brookite (TiO₂) by PBEsol -> effective mass of electrons 1.42 mₑ [experiment: TiO2 (anatase, I41/amd): electron mass 1 m_e (approximate)]
V₂MoSe₂Te₄ (space group P3m1, trigonal) by vdW-DF-C09 -> density of states N(E) averaged over approximately E_F ± 0.2 eV 0.326 states/eV per atom, spin polarisation in the vicinity of the Fermi level 5.44 %, max. atomic spin moment m_s 1.006 Bohr magnetons